r2SCAN run on orthorhombic dicobalt germanide (Co2Ge) (Pnma), at T = 300 K (remark: metallic, and in good metals electrons carry most of the heat; the lattice part leaves out scattering by electrons, so may be too high) finished: phonon thermal conductivity in the a direction inside one 100 nm grain = 2.7 W m-1 K-1, intragranular κ_lat along the b axis (grain size 100 nm) = 4.3 W m-1 K-1, lattice thermal conductivity along the c axis within a single 100 nm grain = 3.5 W m-1 K-1
r2SCAN run on tetragonal Ba2Ag2TeSeF2 (P4mm) finished: mean polar LO phonon energy = 24 meV